DFT results

With r²SCAN + SOC, we obtain for ordered Mg₀.₂₅Cd₀.₇₅Te [I-42m, no. 121] an undoped electrical conductivity over relaxation time along the a axis at 900 K of 0.00067 ×10¹⁸ per Ω m s and a ratio of c-axis electrical conductivity to relaxation time at 900 K without doping of 0.00065 ×10¹⁸ per Ω m s.

With r²SCAN + SOC, we obtain for ordered Ba₁.₅Ca₀.₅Ge [Ibam, no. 72] (remark: The undoped crystal's own electrons and holes change the coefficient by 10 μV/K or more up to 10¹⁸ per cm³ at 300 K, up to 10¹⁹ at 600 K and up to 10²⁰ at 900 K, and the second set's often at heavier doping and lower temperature too. Those values, of which some even have their sign reversed, hang on the gap, and on giving electrons and holes the same relaxation time. r2SCAN usually makes a gap too narrow. HSE06 gives these bands a gap of 0.33 eV) a ratio of c-axis electrical conductivity to relaxation time at 300 K without doping of 0.065 ×10¹⁸ per Ω m s, a ratio of c-axis electrical conductivity to relaxation time at 600 K without doping of 0.75 ×10¹⁸ per Ω m s and a ratio of c-axis electrical conductivity to relaxation time at 900 K without doping of 2.2 ×10¹⁸ per Ω m s.

Calculations on cadmium indium selenide [I-42m, no. 121] with r²SCAN + SOC yield an undoped electrical conductivity over relaxation time along the a axis at 600 K of 5.7e-05 ×10¹⁸ per Ω m s, an undoped electrical conductivity over relaxation time along the a axis at 900 K of 0.0047 ×10¹⁸ per Ω m s, a ratio of c-axis electrical conductivity to relaxation time at 600 K without doping of 4.9e-05 ×10¹⁸ per Ω m s and a ratio of c-axis electrical conductivity to relaxation time at 900 K without doping of 0.0040 ×10¹⁸ per Ω m s.

Calculations on PbNb3S6 [P63/mcm] with HSE06 + SOC yield a relaxation-time-normalized electrical conductivity of the undoped crystal at 300 K of 110 ×10¹⁸ per Ω m s, a relaxation-time-normalized electrical conductivity of the undoped crystal at 600 K of 110 ×10¹⁸ per Ω m s and a relaxation-time-normalized electrical conductivity of the undoped crystal at 900 K of 110 ×10¹⁸ per Ω m s.

Calculations on magnesium silicide [Pnma, no. 62] with r²SCAN + SOC (remark: The undoped crystal's own electrons and holes change the coefficient by 10 μV/K or more up to 10²¹ per cm³ at 300 K, up to 10²¹ at 600 K and up to 10²¹ at 900 K, and the second set's often at heavier doping and lower temperature too. Those values hang on the overlap, and on giving electrons and holes the same relaxation time. r2SCAN can close a real gap) yield a relaxation-time-normalized electrical conductivity of the undoped crystal at 300 K of 100 ×10¹⁸ per Ω m s, a relaxation-time-normalized electrical conductivity of the undoped crystal at 600 K of 100 ×10¹⁸ per Ω m s and a relaxation-time-normalized electrical conductivity of the undoped crystal at 900 K of 110 ×10¹⁸ per Ω m s.

Calculations on Cu9SbAs2S12 [I-42m] with r²SCAN + SOC (remark: The undoped crystal's own electrons and holes change the coefficient by 10 μV/K or more up to 10²⁰ per cm³ at 300 K, up to 10²⁰ at 600 K and up to 10²¹ at 900 K, and the second set's often at heavier doping and lower temperature too. Those values hang on the overlap, and on giving electrons and holes the same relaxation time. r2SCAN can close a real gap. HSE06 gives these bands a gap of 0.62 eV) yield a relaxation-time-normalized electrical conductivity of the undoped crystal at 300 K of 5.6 ×10¹⁸ per Ω m s, a relaxation-time-normalized electrical conductivity of the undoped crystal at 600 K of 9.9 ×10¹⁸ per Ω m s and a relaxation-time-normalized electrical conductivity of the undoped crystal at 900 K of 15 ×10¹⁸ per Ω m s.

Calculations on BaAg₂GeTe₃S [P1, no. 1] with HSE06 + SOC yield an intrinsic conductivity per relaxation time σ/τ at 300 K along the least conductive axis of 2.8e-06 ×10¹⁸ per Ω m s, an intrinsic conductivity per relaxation time σ/τ at 600 K along the least conductive axis of 0.0041 ×10¹⁸ per Ω m s and an intrinsic conductivity per relaxation time σ/τ at 900 K along the least conductive axis of 0.058 ×10¹⁸ per Ω m s.

With r²SCAN + SOC, we obtain for Ag2Zn2TeO6 [C2/m] (remark: The undoped crystal's own electrons and holes change the coefficient by 10 μV/K or more up to 10¹⁸ per cm³ at 900 K, and the second set's often at heavier doping and lower temperature too. Those values hang on the gap, and on giving electrons and holes the same relaxation time. r2SCAN usually makes a gap too narrow. HSE06 gives these bands a gap of 2.12 eV) a σ/τ (undoped, best-conducting axis, 600 K) of 0.00017 ×10¹⁸ per Ω m s, a σ/τ (undoped, best-conducting axis, 900 K) of 0.010 ×10¹⁸ per Ω m s, an undoped conductivity-to-relaxation-time ratio in the second most conductive principal direction at 600 K of 0.00016 ×10¹⁸ per Ω m s, an undoped conductivity-to-relaxation-time ratio in the second most conductive principal direction at 900 K of 0.010 ×10¹⁸ per Ω m s, an intrinsic conductivity per relaxation time σ/τ at 600 K along the least conductive axis of 0.00014 ×10¹⁸ per Ω m s and an intrinsic conductivity per relaxation time σ/τ at 900 K along the least conductive axis of 0.0088 ×10¹⁸ per Ω m s.